First-principles data

Crystal & Space group & System & Functional & Remark & Result & lab value \\
\hline
HfZrN (hafnium zirconium nitride) & Pm & - & DFT-PBEsol & - & electronic density of states near the Fermi level (within about 0.4 eV) 0.470 states/eV per atom & - \\
Hf$_3$Ti$_2$NbN$_6$ (hafnium titanium niobium nitride) & Amm2 & uniaxially strained by +4.5% along [100] & DFT-PBEsol & - & electronic density of states near the Fermi level (within about 0.4 eV) 0.395 states/eV per atom; strain energy per atom 34.31 meV atom⁻¹; applied uniaxial stress (σ > 0 for tension) 21.57 GPa & - \\
μ-phase Ta$_7$Fe$_6$ & - & magnetic ordering: ferromagnetic & DFT-PBE & - & electronic density of states near the Fermi level (within about 0.4 eV) 1.047 states/eV per atom; spin polarisation in the vicinity of the Fermi level -9.68 %; largest atomic spin magnetic moment 1.369 Bohr magnetons & - \\
ZrTaF$_6$ (zirconium tantalum fluoride) & Fm$\bar{3}$m & - & PW91 & - & electronic density of states near the Fermi level (within about 0.4 eV) 0.749 states/eV per atom & - \\
Mn$_2$Fe$_2$Co$_{10}$NiPd & I4/mmm & +2% biaxial strain parallel to (001) & DFT-PBEsol & - & electronic density of states near the Fermi level (within about 0.4 eV) 1.371 states/eV per atom; spin polarisation in the vicinity of the Fermi level -7.25 %; largest atomic spin magnetic moment 2.703 Bohr magnetons; strain energy per atom 6.702 meV atom⁻¹; avg. in-plane stress (+ = tension) 4.774 GPa & - \\
ZnCdCuO3 & P4mm & - & DFT (LDA) & - & electronic density of states near the Fermi level (within about 0.4 eV) 0.316 states/eV per atom; largest atomic spin magnetic moment 0.000 Bohr magnetons & - \\
intermetallic In$_{10}$GaPb & C2 & - & AM05 & - & electronic density of states near the Fermi level (within about 0.4 eV) 0.442 states/eV per atom & - \\
VWO5 & Pmc21 & - & DFT-PBE & - & electronic density of states near the Fermi level (within about 0.4 eV) 0.331 states/eV per atom & - \\
ZrNb7N8 & C2/m & +2% biaxial strain in the (010) plane & DFT-r2SCAN & - & electronic density of states near the Fermi level (within about 0.4 eV) 0.371 states/eV per atom & - \\
Nb$_5$P$_6$ (niobium phosphide) & P6$_3$/mcm & - & DFT-PBE & - & electronic density of states near the Fermi level (within about 0.4 eV) 0.481 states/eV per atom & - \\
PdSe$_2$ (palladium selenide) & Pa$\bar{3}$ & under 3 GPa pressure & DFT-PBEsol & - & electronic density of states near the Fermi level (within about 0.4 eV) 0.552 states/eV per atom & - \\
NbMoSe$_2$Te$_2$ & Pm & - & DFT (LDA) & - & electronic density of states near the Fermi level (within about 0.4 eV) 0.430 states/eV per atom & - \\
BaCu3Ru4O12 & Im-3 & - & LAK & - & electronic density of states near the Fermi level (within about 0.4 eV) 0.474 states/eV per atom; spin polarisation in the vicinity of the Fermi level -11.56 %; largest atomic spin magnetic moment 1.319 Bohr magnetons & - \\
intermetallic Fe$_3$Co$_4$PtPd$_4$ & Pmm2 & - & WC & - & electronic density of states near the Fermi level (within about 0.4 eV) 0.838 states/eV per atom; spin polarisation in the vicinity of the Fermi level -52.00 %; largest atomic spin magnetic moment 2.989 Bohr magnetons & - \\
LaFe$_4$As$_{12}$ (lanthanum iron arsenide) & Im$\bar{3}$ & using the LaFe$_4$P$_{12}$ cell parameters & optB86b-vdW & doubtful & electronic density of states near the Fermi level (within about 0.4 eV) 0.308 states/eV per atom & - \\
TaWMo$_2$Se$_8$ (tantalum tungsten molybdenum selenide) & P3m1 & - & GFN1-xTB (tight binding) & doubtful: it relaxed to a cell whose proportions differ from the given one's by over 8% & electronic density of states near the Fermi level (within about 0.4 eV) 0.279 states/eV per atom & - \\
C14 HfFe2 & P63/mmc & at 10 GPa & RPBE & - & electronic density of states near the Fermi level (within about 0.4 eV) 0.806 states/eV per atom; spin polarisation in the vicinity of the Fermi level -6.24 %; largest atomic spin magnetic moment 1.756 Bohr magnetons & - \\
cementite-type Pd$_3$P & - & uniaxially strained by +0.8% along [010] & AM05 & - & electronic density of states near the Fermi level (within about 0.4 eV) 0.384 states/eV per atom & - \\
intermetallic Ti$_3$Mo$_3$Co$_7$ & R3m & (11$\bar{2}$0) in-plane biaxial strain of +1.5%, no out-of-plane cell relaxation & DFT (LDA) & - & electronic density of states near the Fermi level (within about 0.4 eV) 1.440 states/eV per atom & - \\
intermetallic TiWTa$_2$ & C2/m & C2/m chemical order, 44% hetero-pairs & DFT-PBEsol & - & electronic density of states near the Fermi level (within about 0.4 eV) 1.254 states/eV per atom & - \\
Y$_5$Si$_3$H & P6$_3$/mcm & - & DFT-r2SCAN & - & electronic density of states near the Fermi level (within about 0.4 eV) 0.489 states/eV per atom & - \\
Co$_2$SiO$_4$ & Fd$\bar{3}$m & uniaxially strained by -1% along [001] & DFT-PBE & - & electronic density of states near the Fermi level (within about 0.4 eV) 0.593 states/eV per atom; spin polarisation in the vicinity of the Fermi level -97.78 %; largest atomic spin magnetic moment 2.592 Bohr magnetons; strain energy per atom 0.691 meV atom⁻¹; applied uniaxial stress (σ > 0 for tension) -2.190 GPa & unstrained Co2SiO4 (olivine, Pnma): ordered moment = 3.3 μB (for Co, neutron diffraction) \\
WMoGeSi$_3$ & P4mm & (001) in-plane biaxial strain of +3.6%, no out-of-plane cell relaxation & LAK & - & electronic density of states near the Fermi level (within about 0.4 eV) 0.106 states/eV per atom & - \\
Sc2FeO3S & P-6m2 & no spin & DFT-PBEsol & - & electronic density of states near the Fermi level (within about 0.4 eV) 0.763 states/eV per atom; energy difference E − E(FM start) 1175 meV per Fe atom & - \\